Simulation summary

Formula  Symmetry  Functional  Result
ZrTi₆Sn₆  #191  r²SCAN  Zr 4d projected DOS at the Fermi level (states/eV per Zr atom) 0.87; Ti 3d projected DOS at the Fermi level (states/eV per Ti atom) 0.67; Sn 5s projected DOS at the Fermi level (states/eV per Sn atom) 0.013; Sn 5p projected DOS at the Fermi level (states/eV per Sn atom) 0.14
La₂Au₆Ga₃  #167  r²SCAN  La 5d projected DOS at the Fermi level (states/eV per La atom) 1.14; La 4f projected DOS at the Fermi level (states/eV per La atom) 0.12; Au 5d projected DOS at the Fermi level (states/eV per Au atom) 0.081; Ga 4s projected DOS at the Fermi level (states/eV per Ga atom) 0.083; Ga 4p projected DOS at the Fermi level (states/eV per Ga atom) 0.40
Sr₂Ni₃  #64  r²SCAN  Sr 4d projected DOS at the Fermi level (states/eV per Sr atom) 0.21; Ni 3d projected DOS at the Fermi level (states/eV per Ni atom) 0.57
BaIn3Ge  I4mm  r²SCAN  Ba 5d projected DOS at the Fermi level (states/eV per Ba atom) 0.21; In 5s projected DOS at the Fermi level (states/eV per In atom) 0.054; In 5p projected DOS at the Fermi level (states/eV per In atom) 0.17; Ge 4s projected DOS at the Fermi level (states/eV per Ge atom) 0.059; Ge 4p projected DOS at the Fermi level (states/eV per Ge atom) 0.15
LaPd4Pt2  I4/mmm  r²SCAN  La 5d projected DOS at the Fermi level (states/eV per La atom) 0.21; La 4f projected DOS at the Fermi level (states/eV per La atom) 0.018; Pd 4d projected DOS at the Fermi level (states/eV per Pd atom) 0.45; Pt 5d projected DOS at the Fermi level (states/eV per Pt atom) 1.00
Sr₂NiPd₄As₃  #115  r²SCAN  Sr 4d projected DOS at the Fermi level (states/eV per Sr atom) 0.33; Ni 3d projected DOS at the Fermi level (states/eV per Ni atom) 1.21; Pd 4d projected DOS at the Fermi level (states/eV per Pd atom) 0.39; As 4s projected DOS at the Fermi level (states/eV per As atom) 0.036; As 4p projected DOS at the Fermi level (states/eV per As atom) 0.55
Y₈IrPd₂  #12  r²SCAN  Y 4d projected DOS at the Fermi level (states/eV per Y atom) 0.90; Ir 5d projected DOS at the Fermi level (states/eV per Ir atom) 0.19; Pd 4d projected DOS at the Fermi level (states/eV per Pd atom) 0.17
Hf₂Nb₄C₃S₃  #15  r²SCAN  Hf 5d projected DOS at the Fermi level (states/eV per Hf atom) 0.27; Nb 4d projected DOS at the Fermi level (states/eV per Nb atom) 0.57; C 2p projected DOS at the Fermi level (states/eV per C atom) 0.067; S 3p projected DOS at the Fermi level (states/eV per S atom) 0.084
Ca₄BiSbN  #107  r2SCAN+rVV10  Ca 3d projected DOS at the Fermi level (states/eV per Ca atom) 0.15; Bi 6s projected DOS at the Fermi level (states/eV per Bi atom) 0.004; Bi 6p projected DOS at the Fermi level (states/eV per Bi atom) 0.95; Sb 5s projected DOS at the Fermi level (states/eV per Sb atom) 0.005; Sb 5p projected DOS at the Fermi level (states/eV per Sb atom) 0.71; N 2p projected DOS at the Fermi level (states/eV per N atom) 0.49
Sc₄FePt  #15  r²SCAN  Sc 3d projected DOS at the Fermi level (states/eV per Sc atom) 0.63; Fe 3d projected DOS at the Fermi level (states/eV per Fe atom) 0.67; Pt 5d projected DOS at the Fermi level (states/eV per Pt atom) 0.12
La₂Zn₃Sn₃  #47  r²SCAN  La 5d projected DOS at the Fermi level (states/eV per La atom) 0.60; La 4f projected DOS at the Fermi level (states/eV per La atom) 0.13; Zn 3d projected DOS at the Fermi level (states/eV per Zn atom) 0.007; Sn 5s projected DOS at the Fermi level (states/eV per Sn atom) 0.045; Sn 5p projected DOS at the Fermi level (states/eV per Sn atom) 0.35
TaV₂Pt  #131  r²SCAN  Ta 5d projected DOS at the Fermi level (states/eV per Ta atom) 0.48; V 3d projected DOS at the Fermi level (states/eV per V atom) 1.11; Pt 5d projected DOS at the Fermi level (states/eV per Pt atom) 0.34